Computed values

Q: What does r2SCAN give for Ta on Hf's site next to interstitial H in HfZrO4 in Pc (polar orthorhombic phase, Hf and Zr in alternate (001) planes, charge 0, C1 symmetry, local vibrational mode: the highest of 3, mainly a stretch of Ta-H)?
A: The kinetic energy distribution (KED) fraction for the H atom in the defect is 0.99.

Q: What does PBEsol ΔSCF on r²SCAN+rVV10 geometries give for a surface O atom (bonded to 3 Ru, and to Mo of the adsorbate; 0.2 Å above the adsorbate-free surface's top heavy atom) beside reacted Mo(C6H6)2 (split into C6H6Mo (on O and Ru) and C6H6 (with no bond to the surface)) on (2×2)-O_hcp/Ru(0001) at θ_O = 0.25 (surface coverage 0.99 nm⁻²) (remark: its lab check passed, but had no case like this; other products may be lower)?
A: The binding energy of the O 1s photoemission line (zero at the Fermi level, calibrated using one measured line) is 531.06 eV.

Task: estimate the rev-vdW-DF2 result for the reaction Mo((CH3)3CN)2(CH3NCH2)(N(CH3)2)* → Mo((CH3)3CN)2(N(CH3)2)* + CH3NCH2* on Si-terminated Mo3Si(110) (remark: the barrier may be too low, as DFT didn't follow the whole path).
Answer: molybdenum-nitrogen distance in the activated complex (bond being broken) 2.98 Å, ν‡ (magnitude of the imaginary frequency, fixed slab) 106 cm⁻¹, net Bader charge of the adsorbate at the transition state -1.44 e and ΔZPE‡ (forward) -0.03 eV

Task: estimate the r²SCAN+rVV10 result for Y-substituted wurtzite Al₀.₇₅Sc₀.₂₅N (16.7% cation-site substitution) ((0001) film, equibiaxial strain +3%, one SQS realization, cell contents Al₂₈Sc₁₂Y₈N₄₈) (remark: this method missed its lab check).
Answer: thickness-mode electromechanical coupling coefficient kt² 33.3 %

Q: What does r²SCAN+rVV10 give for the reaction SiH2Cl2(g) → SiH2Cl* + Cl* (dissociative adsorption; SiH2Cl goes to the Si rest atom and Cl to the Si adatom) at an adatom and the nearest rest atom (bare Si and bare Si) on clean Si(111)-2×2 with adatoms (1.54 nm² cell)?
A: The r(Si-Si), bond formed, in the product geometry is 2.35 Å and the new Cl-Si bond length in the product is 2.07 Å.

Q: What does LAK ΔSCF on r²SCAN geometries give for a Hf atom (bonded to 7 O at 2.06 to 2.34 Å and 1 N at 2.75 Å; bonded to the added N; 3.4 Å into the amorphous HfO2 from the electrode's outer plane) at N on O's site (2.1 Å into the amorphous HfO2 from the electrode's outer plane) in a stack of a-HfO₂ between two TiN(001) contacts (5.2 extra O/nm²) (remark: atoms' shifts narrowly missed their lab check; one small model of the interface; the stack has a lower, rebuilt form; the frozen core made Hf's shifts 21% too large in test molecules)?
A: The Hf 4f BE shift vs. the same atom without the defect is -0.08 eV.

Task: estimate the r²SCAN on HSE06 geometries result for the N vacancy (V_{N}) in β-Si₃N₄ in P6₃/m, No. 176 (charge +2, spin 1/2, on the N site with 3 Si at a mean 1.73 Å, about Cs symmetry, nucleus: N with 3 Si at 1.68 to 1.76 Å, 1.68 Å from the atom with the most spin, mean of 4 alike) (remark: this charge is never the stable one; in a test radical the isotropic part was over 25% off the all-electron value).
Answer: isotropic part of the nitrogen-14 hyperfine tensor 5.14 MHz and axial part b of the ¹⁴N hyperfine interaction (A∥ = a_iso + 2b) 1.27 MHz

Q: What does transition-state theory on HSE06-D3(BJ)//r²SCAN+rVV10 give for the reaction O-H* + MoOCl4 → O-MoOCl3* + HCl at a full inhibitor layer of acetylacetone (enol) (bound by Hacac + OH* → C5H7O2* + H2O; 3.6 per nm²), less one molecule per cell, on a-Al₂O₃ with an OH site density of 7.2 sites/nm² (at a gas pressure of 10 Pa, in a 1.11 nm² simulation cell) (remark: not checked against measurements; from a constrained structure, not a true saddle; its electronic state is in doubt; one patch of a glass that a learned potential made; the slab has a lower form; with estimated vibrations)?
A: The log10[k(400 °C)/s⁻¹] for the adsorbed precursor state reacting is 12.3.

Task: estimate the PBEsol (partly with r²SCAN force constants) + T-matrix and Boltzmann transport result for H in an interstitial position (Hᵢ) in AlN (charge state -1, free-carrier scattering neglected, defect concentration 1 × 10²⁰ cm⁻³, directionally averaged) (remark: the same calculation in r2SCAN missed its lab check on dopants that give free carriers; the defect's scattering is probably a little low).
Answer: loss of lattice thermal conductivity (LTC) at room temperature 23 % and 300 K thermal resistivity rise due to defects 0.98 m K/kW

Task: estimate the transition-state theory on rev-vdW-DF2//r²SCAN+rVV10 result for the reaction [C4H9S]* + Ru(EtCp)2 → EtCp* + [C4H9S]Ru(EtCp) (Ru(EtCp)2 = bis(ethylcyclopentadienyl)ruthenium) at a full inhibitor layer of butanethiol (bound by BuSH + OH* → C4H9S* + H2O; 3.1 per nm²) on amorphous Ta2O5 with 4.7 OH per nm² (1.27 nm² cell, gas at 10 Pa) (remark: not checked against measurements; from a constrained structure, not a true saddle; one patch of a glass that a learned potential made; the slab has a lower form; with estimated vibrations).
Answer: log10[k(250 °C)/s⁻¹] for the adsorbed precursor state reacting -16.2

Q: What does RPBE//rev-vdW-DF2 give for the reaction AlH(CH3)2* → Al(CH3)2* + H* on Al-terminated γ-TiAl(110) (remark: further bonds break past the saddle)?
A: The intrinsic activation energy of the surface step, from the adsorbed reactant is 0.04 eV and the transition-state energy referenced to the vapor-phase reactant is -0.81 eV.

Q: What does r2SCAN give for a Zn atom (bonded to 4 O and 1 H; to 4 O without the defect; 1.90 Å from the defect) at interstitial H (charge -1; as H on metal; nearest metals Zn at 1.6 Å, Zn at 1.9 Å, Zn at 2.4 Å, Zn at 2.4 Å and Zn at 2.9 Å) in a-InZnO (In:Zn = 1:5) (remark: such values missed their lab check; a learned potential made the glass; usually not the lowest form at this charge)?
A: The ⁶⁷Zn quadrupolar coupling constant C_Q is -23.9 MHz and the asymmetry ηQ of the quadrupole coupling tensor is 0.17.

Q: What does HSE06 on r²SCAN geometries give for a Ga atom (bonded to 4 O; 3.66 Å from the defect) at an O vacancy holding one H (charge +1; as H on metal; the missing O was bonded to 3 Ga; nearest metals Ga at 1.9 Å, Ga at 2.2 Å, Ga at 2.3 Å, Ga at 3.3 Å and Ga at 3.7 Å) in amorphous Ga₂O₃ (remark: such values missed their lab check; a learned potential made the glass; the sign means little, as η is near 1)?
A: The ⁷¹Ga quadrupolar coupling constant C_Q is 17.5 MHz.

Q: What does optB88-vdW//r²SCAN+rVV10 give for the reaction [C4H10O3Si]H* + MoCl5 → [C4H10O3Si]MoCl4* + HCl at a full inhibitor layer of butyltrihydroxysilane (bound by Si(nBu)(OH)3 → SiC4H11O3* + ½ H2; 5.6 per nm²), less one molecule per cell, on bare TiN(100) (1.78 nm² cell) (remark: not checked against measurements)?
A: The apparent barrier (transition state vs. separated reactants) is 0.35 eV, the reaction energy before product desorption, relative to the separated reactants is -0.12 eV and the net reaction energy with reactants and products at infinite separation is 0.30 eV.

Task: estimate the a collision-limit estimate on ωB97M-V//PBE0-D3(BJ) result for the gas-phase reaction GaH2I → GaH2 + I (remark: not checked against measurements).
Answer: log10(k∞,max/s⁻¹) at 200 °C -17.7, log10(k∞,max/s⁻¹) at 300 °C -11.8 and log10(k∞,max/s⁻¹) at 400 °C -7.7

Q: What does ωB97M-V//ωB97X-D3(BJ) give for dissociative electron attachment to gas-phase Mo(CO)₅(OH₂) producing Mo(CO)₄(OH₂)⁻ and CO (remark: not checked against measurements)?
A: The thermochemical threshold at 0 K is 0.33 eV.